First-principles data

DFT-r2SCAN predicts that CaMnOS (Cmc21, No. 36) has a magnitude of e²qQ/h at the Mn site of 55.7 MHz, a highest zero-field quadrupole resonance frequency of the Mn nuclei of 16.0 MHz, a principal EFG component V_zz at the O site of 2.39 ×10²¹ V/m², a quadrupole asymmetry parameter for oxygen of 0.69, a magnitude of e²qQ/h at the O site of 1.48 MHz and a highest zero-field quadrupole resonance frequency of the O nuclei of 0.411 MHz.